First-principles data

With rev-vdW-DF2//r2SCAN+rVV10, we obtain for atomic N adsorbed on Si(111), with one Cl on each top Si atom (coverage 0.87 per nm²) (remark: not checked against measurements; a bond of the surface opens) an adsorption energy (negative if bound) of -4.27 eV and a ΔE_ads relative to ½ N2(g) of 0.89 eV. With ωB97M-V//r2SCAN+rVV10, we obtain for Pt(MeCp)Me3 adsorbed on hydroxylated wurtzite ZnO(10-10), with 3.0 terminal OH, 3.0 bridging OH and 3.0 H2O per nm² (coverage 0.75 per nm², intact) (remark: not checked against measurements) an adsorption energy (negative if bound) of -0.73 eV. Calculations on BCl3 adsorbed on hydroxylated α-quartz SiO2(0001) with 9.7 geminal OH groups per nm² (coverage 0.70 per nm², intact) with CCSD(T)-corrected RPA+rSE//r2SCAN+rVV10 (remark: not checked against measurements) yield an adsorption energy (negative if bound) of -0.62 eV. Calculations on MgCp2 adsorbed on bare α-Al2O3(0001) (coverage 0.73 per nm², intact) with r2SCAN+rVV10 (remark: not checked against measurements; partly dissociated, with a bond stretched by over 18%) yield an adsorption energy (negative if bound) of -3.57 eV. With r2SCAN+rVV10, we obtain for H2O on amorphous Si3N4 (4.3 F and 4.3 NH per nm²) (coverage 0.86 per nm², intact) (remark: not checked against measurements; one small patch, and a learned potential made the glass; the surface is metastable, as it has a lower form; at best metastable, as a reacted form is lower in r2SCAN+rVV10) an adsorption energy (negative if bound) of -0.62 eV. With r2SCAN+rVV10//rev-vdW-DF2, we obtain for NH3 adsorbed on Si-terminated NiSi2(111) (remark: the same calculation in rev-vdW-DF2 missed its lab check) an adsorption energy E_ads (negative = bound) of -0.95 eV. Calculations on hexafluoroacetylacetone (enol) adsorbed on bare AlN(10-10) (coverage 1.08 per nm², intact) with HSE06-D3//r2SCAN+rVV10 (remark: not checked against measurements; at best metastable, as a reacted form is lower in r2SCAN+rVV10) yield an adsorption energy (negative if bound) of -3.51 eV. With rev-vdW-DF2//r2SCAN+rVV10, we obtain for AlCl3 adsorption on Ge(100)-2×1 with a single H on each atom of every dimer (coverage 0.78 per nm², intact) (remark: not checked against measurements; counts from the monomer, though the vapour can be largely dimers) an adsorption energy (negative if bound) of -0.79 eV. Calculations on SiMe2(NMe2)2 adsorbed on hydroxylated monoclinic ZrO2(-111), with 4.5 bridging OH per nm² (coverage 0.75 per nm², intact) with ωB97M-V//r2SCAN+rVV10 (remark: not checked against measurements; a bond of the surface opens) yield an adsorption energy (negative if bound) of -1.53 eV. With rev-vdW-DF2//r2SCAN+rVV10, we obtain for HfCp2Me2 adsorbed on Si0.5Ge0.5(100)-(2×1), with one H on each dimer atom (coverage 0.82 per nm², intact) (remark: not checked against measurements; one random arrangement of the alloy) an adsorption energy (negative if bound) of -0.51 eV. With RPBE-D3//r2SCAN+rVV10, we obtain for hydroxylated monoclinic HfO2(-111) (2.3 terminal OH and 2.3 bridging OH per nm²) with adsorbed ClF3 (coverage 0.76 per nm², intact) (remark: not checked against measurements; partly dissociated, with a bond stretched by over 18%; at best metastable, as a reacted form is lower in r2SCAN+rVV10) an adsorption energy (negative if bound) of -1.45 eV. With rev-vdW-DF2//r2SCAN+rVV10, we obtain for H2 adsorbed at the hydroxylated (001) surface of anatase TiO2, with a terminal OH density of 4.7 nm⁻² (coverage 0.78 per nm², intact) (remark: not checked against measurements; the real surface's reconstruction is left out) an adsorption energy (negative if bound) of -0.08 eV. With r2SCAN+rVV10//rev-vdW-DF2, we obtain for AlBr(N(CH3)2)2 adsorbed on the Al termination of γ-TiAl(110) (remark: the same calculation in rev-vdW-DF2 missed its lab check; the slab's lower magnetic state isn't used) an adsorption energy E_ads (negative = bound) of -3.07 eV and a formation energy relative to Al(s), HBr(g), CH4(g), NH3(g) and H2(g) of -0.43 eV. Calculations on NH3 adsorbed on bare IrO2(110) (coverage 0.83 per nm², intact) with vdW-DF2 (remark: the same calculation in r2SCAN+rVV10 missed its lab check; the thin slab distorts) yield an adsorption energy (negative if bound) of -2.13 eV. With rev-vdW-DF2//r2SCAN+rVV10, we obtain for BCl3 adsorbed on fluorinated bixbyite Y2O3(111), with 3.1 bridging F per nm² (coverage 0.52 per nm², intact) (remark: not checked against measurements) an adsorption energy (negative if bound) of -2.69 eV. Calculations on AlMe2Cl adsorbed on GaAs(100)-(2×2), ending in As dimers with one H each (coverage 0.78 per nm², intact) with r2SCAN+rVV10 (remark: not checked against measurements; counts from the monomer, though the vapour can be largely dimers) yield an adsorption energy (negative if bound) of -1.13 eV. With r2SCAN+rVV10//rev-vdW-DF2, we obtain for the CH3OH/Mo(110) adsorption system (remark: the same calculation in rev-vdW-DF2 missed its lab check) an adsorption energy E_ads (negative = bound) of -0.96 eV and an E_form (ref. CH4(g), H2O(g), H2(g)) of 0.31 eV. Calculations on the SiHCl3/Ni(111) adsorption system with r2SCAN+rVV10//rev-vdW-DF2 (remark: the same calculation in rev-vdW-DF2 missed its lab check; some starts fell apart, so it may be short-lived) yield an adsorption energy E_ads (negative = bound) of -0.55 eV and an E_form (ref. HCl(g), SiH4(g), H2(g)) of -3.08 eV. With rev-vdW-DF2, we obtain for SiH2Cl2 on clean TiN(100) (coverage 0.86 per nm², intact) (remark: the same calculation in r2SCAN+rVV10 missed its lab check; at best metastable, as a reacted form is lower in r2SCAN+rVV10) an adsorption energy (negative if bound) of -1.51 eV. With rev-vdW-DF2, we obtain for CH3CH(CH3)NHCCH on Co/Si-terminated CoSi(100) (remark: this method missed its lab check) an adsorption energy E_ads (negative = bound) of -2.87 eV and an E_form (ref. CH4(g), NH3(g), H2(g)) of 4.13 eV. With vdW-DF2, we obtain for Hf(MeCp)2Me(OMe) adsorbed on bare Cu(111) (coverage 0.67 per nm², intact) (remark: the same calculation in r2SCAN+rVV10 missed its lab check) an adsorption energy (negative if bound) of -0.72 eV. With HSE06-D3//r2SCAN+rVV10, we obtain for AlMe3 adsorbed on a free monolayer of MoSe2 (coverage 0.66 per nm², intact) (remark: not checked against measurements; counts from the monomer, though the vapour can be largely dimers) an adsorption energy (negative if bound) of -0.81 eV. Calculations on a single Cl atom bound to the Ni/Si-terminated NiSi(111) slab already carrying 2.6 extra Si adatoms per nm² (1.16 nm² cell) with r2SCAN+rVV10//rev-vdW-DF2 (remark: the same calculation in rev-vdW-DF2 missed its lab check on clean surfaces) yield an adsorption energy E_ads (negative = bound) of -3.61 eV and a coverage-induced change in adsorption energy from the clean surface (positive if weaker) of 0.37 eV. With rev-vdW-DF2, we obtain for AlI(ads) on Al3Ti(110) with Al termination (remark: this method missed its lab check) an adsorption energy E_ads (negative = bound) of -2.20 eV and a formation energy with Al(s), HI(g) and H2(g) as reference states of -1.70 eV. With r2SCAN+rVV10, we obtain for MoF6 adsorbed on Ru(0001), with a quarter layer of O in hcp hollows (2×2) (coverage 0.99 per nm², intact) (remark: not checked against measurements; partly dissociated, with a bond stretched by over 18%) an adsorption energy (negative if bound) of -1.28 eV. Calculations on amorphous InGaZnO4 bearing 6.9 OH per nm², with adsorbed H2 (coverage 0.86 per nm², intact) with ωB97M-V//r2SCAN+rVV10 (remark: not checked against measurements; one small patch, and a learned potential made the glass; the surface is metastable, as it has a lower form) yield an adsorption energy (negative if bound) of -0.15 eV. With rev-vdW-DF2//r2SCAN+rVV10, we obtain for EtOH adsorbed on hydroxylated β-Ga2O3(010), with 5.8 terminal OH and 5.8 bridging OH per nm² (coverage 0.73 per nm², intact) (remark: not checked against measurements) an adsorption energy (negative if bound) of -0.90 eV. Calculations on Rh(Me-amd)(CO)2 adsorbed on Al/Rh-terminated RhAl(110) (Me-amd: N,N'-dimethylacetamidinate) with optB88-vdW//rev-vdW-DF2 (remark: the same calculation in rev-vdW-DF2 missed its lab check) yield an adsorption energy E_ads (negative = bound) of -3.05 eV and a formation energy relative to Rh(s), CH4(g), NH3(g), H2O(g) and H2(g) of 5.80 eV. Calculations on Al(CH3)3(ads) on RuAl(100) with Al termination with r2SCAN+rVV10//rev-vdW-DF2 (remark: the same calculation in rev-vdW-DF2 missed its lab check) yield an adsorption energy E_ads (negative = bound) of -1.71 eV and a formation energy with Al(s), CH4(g) and H2(g) as reference states of 0.47 eV. Calculations on SiO adsorbed on Si-terminated Mo5Si3(110) with RPBE//rev-vdW-DF2 (remark: the same calculation in rev-vdW-DF2 missed its lab check) yield an adsorption energy E_ads (negative = bound) of -1.66 eV and an E_form (ref. H2O(g), SiH4(g), H2(g)) of -0.30 eV. With RPBE-D3//r2SCAN+rVV10, we obtain for GaEt3 adsorbed on bare bixbyite In2O3(111) (coverage 0.56 per nm², intact) (remark: not checked against measurements) an adsorption energy (negative if bound) of -1.19 eV. Calculations on Si3H8(ads) on CoSi2(111) with Si termination with RPBE//rev-vdW-DF2 (remark: the same calculation in rev-vdW-DF2 missed its lab check; an adsorbed state has a lower form, perhaps behind a barrier) yield an adsorption energy E_ads (negative = bound) of 0.28 eV and a reaction energy of formation from gaseous SiH4 and gaseous H2 of 0.49 eV.